Computed values

PBE run on Sc-Ni-In compound Sc2Ni2In in P4/mbm, (100) face, 7.1 Å thick finished: work function Φ = 3.40 eV
PBEsol run on Y-Pt-Bi compound YPtBi in F-43m, (110) face, 7.2 Å thick finished: work function Φ = 3.76 eV
r²SCAN run on Nb2Cr2CN in P4mm, (110) face, 8.6 Å thick finished: work function Φ = 4.14 eV
RPBE run on Na in P6_3/mmc, (0001) face, 12.4 Å thick finished: work function Φ = 2.91 eV; vs lab value: Na (phase not stated): work function = 2.75 eV (polycrystal or average over low-index faces)